DFT results

surface step Ti(C6H6)(ads) → Ti(ads) + C6H6(ads) on Al3Ti(110) with Al termination by r2SCAN+rVV10//rev-vdW-DF2 (remark: this method puts whole depositions too far uphill) => reaction energy with each species adsorbed separately 1.87 eV
the first intermediate in the aqueous cleavage of the Si-Si bond of Si(NH2)3-SiH3 (a cluster model of silicon-rich nitride) by HF, 3 further explicit waters, etchant at 1 mol/L, associative path; at this point: adduct by B3LYP-D4/C-PCM => Si–Si distance to the leaving group 2.360 Å, length of the new Si-O bond 1.864 Å, angle θ between the newly formed bond and the bond to the leaving group (LG) 90 deg
Al(C2H5)2(acac) adsorbed on Al/Ir-terminated IrAl(110), acac: acetylacetonate by detailed balance with unit sticking on optB88-vdW//rev-vdW-DF2 (remark: the same calculation in rev-vdW-DF2 missed its lab check on binding energies; a bond is so stretched that an adsorbate may be little more than its pieces) => base-10 logarithm of the desorption rate constant in s⁻¹ at 200 °C 3.2, base-10 logarithm of the desorption rate constant in s⁻¹ at 300 °C 6.6, base-10 logarithm of the desorption rate constant in s⁻¹ at 400 °C 8.9
dissociation of adsorbed AlH2(CH3O) into adsorbed AlH2 and CH3O on the Al-terminated Al3Ta(110) surface by rev-vdW-DF2 => TS Al···O distance (bond cleavage) 2.34 Å, magnitude of the imaginary vibrational wavenumber at the saddle point, slab kept rigid 36 1/cm, Q_ads^TS (Bader, net) -1.11 e, E_ZPE(TS) − E_ZPE(IS) -0.04 eV
bare W(110), ordered monolayer of the alcohol C4H10O (R-OH → RO* + ½ H2, R = butyl), 4.04 molecules per nm², 2 per cell by BEEF-vdW on rev-vdW-DF2 geometries (remark: this kind of calculation missed its lab check; such changes were mostly too negative) => work function shift relative to the uncoated surface -2.13 eV
amorphous WO3 slab with a surface OH density of 4.1 per nm², modeling the native oxide on tungsten, reaction O-H* + Ru(dmpd)2 → O-Ru(dmpd)* + Hdmpd (Ru(dmpd)2 = bis(2,4-dimethylpentadienyl)ruthenium), 1.46 nm² cell by rev-vdW-DF2//r2SCAN+rVV10 (remark: r2SCAN+rVV10 missed its lab check on barriers; a lower path may exist; one patch of a glass that a learned potential made; the saddle may be that of another motion) => reaction barrier from the adsorbed state 0.31 eV, energy of the transition state with respect to the separated reactants -0.71 eV
a-In-Ga-O (In:Ga = 1:2) containing an O_i defect, at a site where it rests at charge 0 as a peroxide ion, with O bonded to Ga at 1.88 Å, Ga at 2.12 Å, and O bonded to Ga at 2.00 Å, Ga at 2.01 Å by r2SCAN (remark: a learned potential made the glass; not checked against measurements, and a related check on crystals missed; a single hole may be bound too weakly; one site in one model; includes a lasting rearrangement of the glass) => E_CBM - E(0/−) 1.52 eV, E_CBM - E(−/2−) 1.16 eV, E(0/−) - E_VBM 0.46 eV, E(−/2−) - E_VBM 0.82 eV
bare TiSi2(001) in the C54 phase, tetrakis(dimethylamido)hafnium adsorbed on a full inhibitor layer of acetic acid (bound by AcOH → C2H3O2* + H*; 3.2 per nm²), 1.57 nm² cell by rev-vdW-DF2//r2SCAN+rVV10 (remark: not checked against measurements; the slab has a lower form) => E_ads of the molecule (negative = bound) -0.90 eV